First-principles data

| formula | symmetry | case | method | calculated smallest valence-to-conduction band gap at the same k-point [eV] |
|---|---|---|---|---|
| Cd₂Te₃Zn(112̄0) surface | P3m1 | t_film = 6.7 Å | HSE | 2.422 |